## α-GaN, F–Be complex (F_{i}–Be_{Ga}), in its lowest form at each charge
DD-r²SCAN results
remark: not checked against measurements
relaxation volume ΔV_rel of the -1 charge state, Fermi energy at the valence band edge: 4.5 Å³
relaxation volume ΔV_rel of the -1 charge state, Fermi energy at the conduction band edge: -1.6 Å³
strain derivative of the defect formation energy, dE_f/dε, for biaxial tension in the (001) plane, q = -1, E_F at the VBM: 122 meV/%
strain derivative of the defect formation energy for uniaxial stress along [100] (tensile strain positive), charge state -1, E_F at the VBM, minimum over defect orientations: 29 meV/%
max. dE_f/dε over orientations (uniaxial stress ∥ [100], tensile ε > 0, q = -1, E_F = E_VBM): 47 meV/%

## N1 Ti1 in Fm-3m, ordered alloy with chromium at a site fraction x = 1/8 on the titanium sublattice, neutral Ti7CrN8 cell of symmetry Fm-3m
RPBE results
average lattice parameter a referred to the host unit cell: 4.257 Å

## monoclinic HfO2 in P21/c, In on Hf's site next to Ti on Hf's site, charge 0, spin 1/2, about C1 symmetry, nucleus: O with 1 Ti at 1.89 Å and 2 Hf at 2.15 to 2.19 Å, 2.59 Å from the atom with the most spin
HSE06 hybrid DFT results
remark: a lower, rearranged state exists
¹⁷O A-tensor eigenvalue of smallest magnitude: -1.79 MHz
oxygen-17 hyperfine interaction tensor eigenvalue with the middle absolute value: -2.49 MHz
largest-magnitude principal value of the ¹⁷O hyperfine tensor: -40.9 MHz
core correction A_1c to the ¹⁷O Fermi-contact hyperfine coupling: 11.1 MHz

## Rh(100) with adsorbed PF
rev-vdW-DF2 results
nearest-neighbour P_ads–Rh_surf distance: 2.29 Å
length of the F–P bond in the adsorbed state: 1.60 Å

## O_i in a-In-Zn-O (In:Zn = 5:1), at a site where it rests at charge 0 as a peroxide ion, with O bonded to In at 2.19 Å, In at 2.20 Å, In at 2.64 Å, and O bonded to In at 2.13 Å, In at 2.29 Å
r2SCAN meta-GGA results
remark: a learned potential made the glass; not checked against measurements, and a related check on crystals missed; one site in one model; includes a lasting rearrangement of the glass
trap level E_t − E_v (0/2−): 0.56 eV

## free-standing (001) slab of monoclinic (P21/c) ZrO2 with 6 cation layers, 2×1 cell, bare, doped with 2 Nd for Zr and 1 O vacancy per 54 Å² cell, dopants in the middle layers
r²SCAN+rVV10 results
remark: not checked against measurements; the doped film is only metastable
site-averaged neodymium effective coordination number: 7.1
avg. bond length (Nd): 2.407 Å
average Bader charge of Nd: 2.17 e
shortest Nd–Nd distance: 4.90 Å
minimum distance r_min from Nd to the O vacancy site: 2.19 Å
mean change in the vectors of bonds distant from the dopant sites: 0.15 Å

## Si(001)–SiO2 interface model 3, Si atom (bonded to 1 N at 1.71 Å and 3 Si at 2.30 to 2.39 Å; bonded to the added N; 0.8 Å into the Si from the interface) at a Si dangling bond (backed by three Si, a centre of the Pb family) with added NH2 (charge 0; 0.1 Å into the amorphous SiO2 from the interface) in a stack
HSE06 ΔSCF results
remark: atoms' shifts narrowly missed their lab check; one small model of the interface; the frozen core made Si's shifts 12% too large in test molecules
Si 2p CLS vs. the same atom with the defect absent: 0.26 eV

## monoclinic ZrO2 in P21/c, interstitial C, net spin 0 μB at charge 0 and 1 μB at charge -1, in a metastable form at charge 0
HSE06 hybrid DFT results
remark: one charge is never the lowest (negative U)
trap level E_t − E_v (0/−): 3.70 eV
trap depth E_c − E_t (0/−): 1.59 eV

## clean Al(111) single-crystal surface, ordered monolayer of the amine C10H6F17N (R-NH2 → RNH2*, R = 1H,1H,2H,2H-perfluorodecyl), 3.63 molecules per nm², 1 per cell
BEEF-vdW on rev-vdW-DF2 geometries results
remark: not checked against measurements
work function of the unfunctionalized surface: 4.28 eV

## H interstitial near the GeO2–Ge(111) interface, 6.2 Å into the Ge from interface 1, bonded to 2 Ge at charge +1, bonded to 1 Ge at charge -1
HISS results
remark: one site in one model; shallow levels aren't counted
stable charge state at the Ge VBM: 1 e
q at E_F = E_CBM of Ge: -1 e

## bcc W(110) / one sheet of h-BN / bcc W(110) junction, listed from the bottom up, matched at 7:9:7 surface cells, strained by up to 1.6%, each crystal's close-packed rows turned from the last one's by 6° then 6°, taking the sheet's zigzag rows
rev-vdW-DF2 results
remark: the same calculation in r2SCAN missed its lab check; an idealized interface; a layer is distorted or partly rebuilt
work of adhesion (between the lower W and the h-BN): 1.28 J/m²

## As1 Ga1 in F-43m, H interstitial at the Ga core of the vacancy-type Frank partial, Burgers vector 1/3⟨111⟩, line along ⟨110⟩, fault plane (111), lowest core structure found, one defect per 16.0 Å of line
r2SCAN meta-GGA results
d_NN(H), bulk, q = +1: 1.54 Å
net charge on the hydrogen atom from Löwdin population analysis, for the bulk defect with total charge +1: -0.03 e

## boron-doped anatase TiO2 (12 f.u. cell, 3 Ti → B, 1 additional B inserted interstitially), lowest arrangement found, stress-free, space group P1, the ideal anatase cell's axes a ≤ b
DFT (PBEsol) results
remark: the same calculation in PBEsol on the r2SCAN+rVV10 structure missed its lab check
clamped-ion permittivity ε_∞,a: 5.34
electronic dielectric constant ε_∞ along b: 5.18
high-frequency relative permittivity parallel to the c axis: 4.91

## B2 Hf1 in P6/mmm, interstitial Na (Na_{i}) diffusion
RPBE on r²SCAN geometries results
remark: not checked against measurements
migration energy in the (001) plane: 0.69 eV
migration barrier in all three dimensions: 1.93 eV

## amorphous Ga-Zn-O with Ga:Zn = 1:1, Zn atom (bonded to 4 O; 3.26 Å from the defect) at interstitial H (charge +1; as a hydroxyl; nearest metals Zn at 2.4 Å, Zn at 2.5 Å, Zn at 2.5 Å, Ga at 3.0 Å and Zn at 3.0 Å)
LAK on r²SCAN geometries results
remark: such values missed their lab check; a learned potential made the glass; the sign means little, as η is near 1
zinc-67 quadrupolar coupling C_Q: -29.7 MHz

## Cr at the Mo/TaN coincidence phase boundary, (110) plane of Mo against the Ta-terminated (0001) plane of WC-type TaN, one solute atom per 1.05 nm², matched at 15:14 surface cells, rotated by 0.4°, TaN strained by 1.4% and -0.7%
DFT (PBEsol) results
remark: the same calculation in r2SCAN missed its lab check; an idealized interface, with no sites tried inside the TaN
solute-induced change in the work of separation per solute atom in the Rice-Wang model, solute on the Mo side after fracture (negative = embrittling): 0.17 eV

## pristine RuAl(110), ordered monolayer of the amine C12H27N (R-NH2 → RNH2*, R = dodecyl), 3.19 molecules per nm², 2 per cell
rev-vdW-DF2 results
remark: r2SCAN+rVV10's magnetism here may be an artefact
no. of gauche bonds in tails: 0 per cell
average number of bonds formed with the substrate: 1 per molecule
bond length ⟨r(N_mol–Ru_surf)⟩: 2.24 Å

## corundum (Al2O3), Cu–La complex (Cu_{i}–La_{Al}), charge 0, spin 1/2, about C1 symmetry, nucleus: Cu with 3 O at 1.95 to 2.00 Å and 1 Al at 2.17 Å, part of the defect and with the most spin
DD-PBE0 on HSE06 geometries results
remark: transition-metal guests' couplings missed their lab check; this charge is never the stable one
A_iso(⁶³Cu): 2913 MHz
dipolar ⁶³Cu hyperfine coupling A_dip (A∥ = A_iso + 2A_dip): 62.6 MHz

## P_Si point defect near the Si4O5N2/Si(001) interface, 1.6 Å into the amorphous Si4O5N2 from interface 2, at a site bonded to 1 N + 3 O, Fermi level at the VBM of Si, against black P and Si
HISS results
remark: one site in one model; not checked against measurements
ΔH_f (q = +1): 2.12 eV

## amorphous InGaZnO4 with 6.9 OH per nm², surface O atom (bonded to 2 Ga and In, and to In of the adsorbate; 2.7 Å below the adsorbate-free surface's top heavy atom) beside the adsorbed product of the step O-InCl2* + H2O → O-InCl(OH)* + HCl (earlier: InCl3 monomer binds at O-H and loses Cl as HCl), coverage 0.86 per nm²
r²SCAN on r²SCAN+rVV10 geometries results
remark: one small patch, and a learned potential made the glass; the surface is metastable, as it has a lower form; the product may have lower forms
atoms-in-molecules (AIM) charge on O in the ground state: -1.29 e
final-state partial charge on O from Bader analysis, including the charge of the core hole: -0.81 e

## amorphous In-Ga-O with In:Ga = 1:2, In atom (with a share of the trapped electrons; neighbours O at 2.19, 2.20 and 2.46 Å; nearest metal In at 3.01 Å; 2.85 Å from the defect) at interstitial H (charge -1; as a hydroxyl; nearest metals Ga at 2.5 Å, Ga at 2.6 Å, In at 2.9 Å, In at 3.1 Å and Ga at 3.3 Å)
LAK ΔSCF on r²SCAN geometries results
remark: not checked against measurements; a learned potential made the glass; it may ionize in a larger cell; metals trap two of the electrons, and in HSE06 such forms are almost never as stable as charge +1; without the cell's charged background, about 0.2 eV higher per unit of positive charge
ΔE_B(In 3d) with respect to the pristine-film In average: -0.68 eV

## a shorted capacitor of polar (Pca21) ZrO2 (001) between Ti-ended TiN(111) electrodes, 8 cation planes thick, rock-salt TiN strained to fit the film, abrupt single-domain model, polarization counted from cubic fluorite, with 1 O removed for each outermost cation at its top interface, polarized toward the top interface
RPBE on r²SCAN+rVV10 geometries results
remark: not checked against measurements; a band edge is near the Fermi level in r2SCAN+rVV10, so carriers may spill into the film; the film became distorted at an interface
E_z in the film (+z along the out-of-plane polarization): -3.6 MV/cm

## amorphous In-Ga-O with In:Ga = 2:1, O atom (bonded to 1 In and 2 Ga; 3.69 Å from the defect) at an O vacancy (charge 0; the missing O was bonded to 2 In and 1 Ga; nearest metals Ga at 1.6 Å, In at 2.0 Å, In at 2.6 Å, In at 3.1 Å and In at 3.4 Å)
r2SCAN meta-GGA results
remark: not checked against measurements; a learned potential made the glass; with the core hole its sign may differ
initial-state O 1s core-level binding energy shift relative to the O average in the defect-free film: -0.29 eV
change in the atom's initial-state O 1s binding energy on introducing the defect: 0.07 eV

## β-Si3N4(0001) surface terminated with 6.0 NH2 and 6.0 NH per nm², band of the symmetric N-H stretch of weakly hydrogen-bonded NH2 bonded to Hf and Si (one mode per cell) at the reacting site before the step N-Hf(NH2)(NEtMe)2* + NH3 → N-Hf(NH2)2(NEtMe)* + HNEtMe (earlier: Hf(NEtMe)4 binds at N-H and loses NEtMe as HNEtMe, then NH3 replaces the grafted group's NEtMe with NH2, releasing HNEtMe), 1.5 nm² cell
DFT (PBEsol) results
mean length of the bonds involved in the stretch: 1.027 Å

## fluorinated m-HfO2(-111) with 18.3 F/nm², reaction Hf(HCOO)3* + F* → Hf vacancy + HfF(HCOO)3(g) at a top Hf atom (originally bonded to 6 F; already out on the surface, 6.3 Å from its lattice site), in a rebuilt form of the surface, 1.31 nm² cell
RPBE//r²SCAN+rVV10 results
remark: not checked against measurements; includes a rearrangement of the surface; the surface has many rebuilt forms, and lower ones may exist; the surface is metastable, as it has a lower form
E_des of the etch product: -0.17 eV

## GaF3(01-12) at its fivefold site, reaction Ga* + 3 F* + 3 H2(g) → Ga vacancy + GaH3(g) + 3 HF(g) at a top Ga atom (originally bonded to 5 F), 2.01 nm² cell
RPBE//r²SCAN+rVV10 results
remark: r2SCAN+rVV10 missed its lab check on which materials etch
overall reaction energy per removed atom: 3.93 eV

## zircon (ZrSiO4), N–N complex (N_{O}–N_{O}), charge -1, spin 1/2, about C1 symmetry
r²SCAN on HSE06 geometries results
remark: this charge is never the stable one
total spin population on the N atoms: 0.90 electrons
total spin population on the O atoms: 0.10 electrons
total spin population on the Si atoms: 0.01 electrons
total spin population on the Zr atoms: -0.01 electrons

## Ia-3 In2O3 with 9.5×10²⁰ Br atoms/cm³ occupying 2.08% of the O positions, periodic array of neutral dopants, at the undoped r2SCAN lattice, no spin-orbit coupling
r2SCAN meta-GGA results
remark: not checked against measurements
M_rms·V_cell for dopant scattering of electrons (q = 0.62 Å⁻¹, states 1.21 eV from E_c): 24 eV Å³

## amorphous Ga-Zn-O with Ga:Zn = 2:1, Ga atom (neighbours O at 1.90, 1.98, 2.00 and 2.04 Å; H at 1.57 Å; nearest metal Ga at 2.89 Å; 1.57 Å from the defect) at interstitial H (charge -1; as H on metal; nearest metals Ga at 1.6 Å, Ga at 2.5 Å, Ga at 2.9 Å, Ga at 3.0 Å and Ga at 3.2 Å)
HSE06 ΔSCF on r²SCAN geometries results
remark: not checked against measurements; a learned potential made the glass; usually not the lowest form at this charge; without the cell's charged background, about 0.2 eV higher per unit of positive charge
ΔE_B(Ga 2p) with respect to the pristine-film Ga average: -0.28 eV

## Ga2O3 in the amorphous phase, O atom (bonded to 3 Ga; 3.62 Å from the defect) at an O vacancy (charge +2; the missing O was bonded to 3 Ga; nearest metals Ga at 2.3 Å, Ga at 2.3 Å, Ga at 2.5 Å, Ga at 3.1 Å and Ga at 3.1 Å)
HSE06 on r²SCAN geometries results
remark: such values missed their lab check; a learned potential made the glass
¹⁷O C_Q: 3.55 MHz

## slab of Ge(110) whose top-layer atoms are each capped with one H, etch step (*Ge)(*GeH)2GeCl + HCl(g) → (*GeH)2GeCl2 + *GeH (HCl breaking the Ge-Ge back bond), 1.36 nm² cell
RPBE//r²SCAN+rVV10 results
remark: not checked against measurements
pre-reaction adsorption energy (negative = favorable): 0.02 eV
ΔE (separated reactants → product): 0.17 eV

## (001)-oriented polar orthorhombic Hf0.5Zr0.5O2 (space group Pca2_1) between short-circuited (110)-oriented platinum electrodes, 8 cation planes thick, ordered alloy, fcc Pt strained to fit the film, abrupt single-domain model, polarization counted from cubic fluorite
PBEsol on r²SCAN+rVV10 geometries results
remark: the same calculation in r2SCAN+rVV10 missed its lab check; the electrode is strained by up to 5.7%; an electrode reconstructed; includes any change in the interface's bonding
electron barrier change ΔΦ_n upon polarization switching (away from the electrode minus toward it): -0.80 eV